First-principles data

[harmonic transition-state theory on RPBE//rev-vdW-DF2] reaction SiH₃CH₃* → CH₃* + SiH₃* on Si-terminated tetragonal MoSi₂(112) precovered with 4.0 N(CH₃)₂ per nm², surface cell area 1.24 nm² (remark: the barrier may be too low, as DFT didn't follow the whole path): decadic logarithm of the reactive sticking coefficient at 300 °C in the absence of blocking by the layer = -23.2
[PBEsol ΔSCF on r2SCAN+rVV10 geometries] (1̄11)-oriented monoclinic HfO₂ after surface hydroxylation (2.3 × 10¹⁴ terminal and 2.3 × 10¹⁴ bridging OH groups/cm²), surface Hf atom (bonded to 6 O, and to I of the adsorbate; 1.8 Å below the adsorbate-free surface's top heavy atom; one of 2 alike) beside intact adsorbed SiI4, adsorbate coverage of 0.76 per nm² (remark: its lab check passed, but had no case like this; partly dissociated, with a bond stretched by over 18%; at best metastable, as a reacted form is lower; less sure for a transition metal in a compound): binding energy offset of the hafnium 4f7/2 photoemission peak from the substrate's own peak = 0.05 eV
[DD-PBE0 on HSE06 geometries] m-ZrO₂, Hf-for-Zr substitution neighboring a C-for-O substitution (Hf_Zr–C_O), charge state -1, total spin 1/2, O site with CN = 4 (avg. O–Zr 2.21 Å), point group ≈ C1 (remark: this charge is never the stable one): spin population summed over all C atoms = 0.69 electrons, spin population summed over all Hf atoms = 0.00 electrons, spin population summed over all O atoms = 0.18 electrons, spin population summed over all Zr atoms = 0.13 electrons
[r2SCAN] amorphous indium gallium zinc oxide with an atomic ratio of In:Ga:Zn = 2:3:1, O atom (bonded to 1 In and 2 Ga; 3.36 Å from the defect) at an O vacancy (charge +2; the missing O was bonded to 2 In, 1 Ga and 1 Zn; nearest metals In at 2.3 Å, In at 2.6 Å, Zn at 2.7 Å, Ga at 2.7 Å and In at 3.4 Å) (remark: such values missed their lab check; a learned potential made the glass): C_Q (e²qQ/h) of ¹⁷O = 5.86 MHz, quadrupole asymmetry parameter η = 0.10
[r2SCAN+rVV10] Ge(100)(2×1) with 0.5 ML OH and 0.5 ML H paired on each dimer, with OH confined to one side of the row, surface O atom (bonded to Ge, and to Ta of the adsorbate; level with the adsorbate-free surface's top heavy atom) beside the adsorbed product of the step O-H* + Ta(NMe2)5 → O-Ta(NMe2)4* + HNMe2, adsorbate coverage of 0.78 per nm² (remark: the product may have lower forms): d(O–Ge) = 1.75 Å, oxygen–tantalum bond distance to the adsorbate = 1.96 Å
[r2SCAN] an O vacancy near the interface of SiO2 on Ge(001), 0.5 Å into the amorphous SiO2 from interface 1, total charge 0, reaction: Si-Ge + H2O → Si-OH + H-Ge (remark: one path at one site in one model; may include a change elsewhere in the stack; more than one step, with one saddle converged; only H's modes are counted, with one too many at the saddle; not checked against measurements): change in forward barrier height due to zero-point energy, for hydrogen = -0.085 eV, ZPE correction to Ea,fwd with D in place of H = -0.060 eV, ΔZPE of the reverse barrier with hydrogen = 0.017 eV, zero-point shift of the backward barrier, ²H = 0.012 eV, ΔE_ZPE (reaction, H) = -0.101 eV, reaction-energy shift from zero-point motion for ²H = -0.072 eV
[optB88-vdW//rev-vdW-DF2] reaction Rh(EtCp)(cod)* → Rh(cyclo[CH2CH2CHCHCH2CHCHCH])(EtCp)* + H* on Rh(111) precovered with 1.3 (EtCp) per nm², 1.57 nm² cell, cod: 1,5-cyclooctadiene (remark: the same calculation in rev-vdW-DF2 missed its lab check on clean surfaces' barriers): energy barrier for the surface reaction from the adsorbed initial state = 0.56 eV, transition-state destabilisation relative to the clean surface, both energies referenced to the gas (positive = less stable) = 0.05 eV
[LAK on r2SCAN geometries] amorphous indium gallium oxide with an atomic In:Ga ratio of 2:1, O atom (bonded to 2 In and 2 Ga; to 1 In and 2 Ga without the defect; 2.94 Å from the defect) at an O vacancy holding one H (charge +1; as H on metal; the missing O was bonded to 2 In and 2 Ga; nearest metals Ga at 1.8 Å, Ga at 2.6 Å, In at 2.7 Å, Ga at 3.5 Å and Ga at 3.5 Å) (remark: such values missed their lab check; a learned potential made the glass; includes a lasting rearrangement of the glass): C_Q (e²qQ/h) of ¹⁷O = -1.99 MHz
[harmonic transition-state theory on optB88-vdW//rev-vdW-DF2] dissociation of adsorbed Ti(CH₃)Cl₂ into adsorbed Ti(CH₃)Cl and Cl on Si/Ti-terminated C54 TiSi₂(131) (a < b < c setting) (remark: the same calculation in rev-vdW-DF2 missed its lab check on barriers): log10 k_fwd (s⁻¹) at 200 °C = 3.5, log10 k_fwd (s⁻¹) at 300 °C = 5.0, log10 k_fwd (s⁻¹) at 400 °C = 6.1, lg(k_rev/s⁻¹) at 300 °C, site-normalised, unit coverages = 4.0
[r2SCAN+rVV10] clean, fully strained Si₀.₅Ge₀.₅(001)-2×1, lattice-matched in plane to Si (strain −2.0%), reaction Si2H6(g) → Si2H5* + H* (dissociative adsorption; Si2H5 goes to the Ge atom and H to the Si atom) at the two atoms of one dimer (bare Si and bare Ge), 2.36 nm² surface cell (remark: one random arrangement of the alloy): new Si-Ge bond length in the product = 2.38 Å, new H-Si bond length in the product = 1.49 Å
[r2SCAN+rVV10] fluorine-terminated bixbyite-type In₂O₃(111) with a F surface density of 3.4 nm⁻², ligand transfer F* + Hacac → acac* + HF, which hands acac to a top In atom (originally bonded to 3 O and 3 F), 1.78 nm² surface cell (remark: not checked against measurements; the ligand ends on another atom): energy of the separated products relative to the most strongly bound state found = 1.24 eV
[LAK on r2SCAN geometries] amorphous indium gallium zinc oxide with an atomic ratio of In:Ga:Zn = 1:3:2, O atom (bonded to 1 In, 1 Ga and 2 Zn; 2.87 Å from the defect) at an O vacancy holding one H (charge +1; as H on metal; the missing O was bonded to 2 Ga and 2 Zn; nearest metals Zn at 1.7 Å, Ga at 1.9 Å, Ga at 2.3 Å, Zn at 2.4 Å and Ga at 3.4 Å) (remark: such values missed their lab check; a learned potential made the glass): C_Q (e²qQ/h) of ¹⁷O = -2.47 MHz
[HSE06] N on O's site with added H near the interface of amorphous HfO2 on amorphous In3GaZn2O8, 0.5 Å into the amorphous In3GaZn2O8 from interface 1 (remark: one site in one model; includes a wider rearrangement of the stack; the passivant doesn't stay bonded at the defect; not checked against measurements): DFT reaction energy of passivation against H₂ molecules, EF at mid-gap in amorphous In₃GaZn₂O₈ (negative values exothermic) = -1.17 eV
[HSE06] interstitial O near the interface of SiO2 on the polar faces of 4H-SiC, 0.7 Å into the amorphous SiO2 from interface 1, the Si face, (0001), of 4H-SiC against SiO2, bonded to 1 C + 1 Si at charge +2, bonded to 1 Si at charge -2 (remark: one site in one model; a metastable level; this method missed its lab check): ε_vert(+2 → +1) − E_VBM of 4H-SiC = 1.55 eV, energy gained by relaxing the defect in charge state +1 from the geometry of charge state +2 = 0.89 eV, ε_vert(+1 → +2) − E_VBM of 4H-SiC = -0.15 eV, energy gained by relaxing the defect in charge state +2 from the geometry of charge state +1 = 0.82 eV, configuration coordinate displacement ΔQ for the +2/+1 transition = 1.8 amu^½ Å
[rev-vdW-DF2] Ni_5/β-Si₃N₄(101̄0) with surface NH₂ and NH densities of 4.5 and 4.5 nm⁻², respectively, most stable configuration found, no reaction with the surface (remark: the same calculation in r2SCAN+rVV10 missed its lab check; an atom lies within the surface; rests on an intact structure that is metastable against reacting with the surface; the program warned about an electronic state): per-atom atomization energy of the supported cluster, to free atoms and the bare surface = 3.15 eV
[r2SCAN+rVV10] clean GaN(101̄0) apart from one Si atom occupying the nearest like top-layer site not bonded to the site, reaction NH3(g) + CH3* → NH2* + CH4(g) (exchange with a surface group; the molecule's H atom bonds to the surface group's C atom, and the rest of the molecule stays on the surface) at a surface Ga atom, neighbouring N atom carrying H, lateral cell area 1.32 nm²: zero-point energy correction to the adsorption energy before reaction = 0.13 eV, zero-point energy correction to the reaction energy from the separated reactants to the separated products = 0.02 eV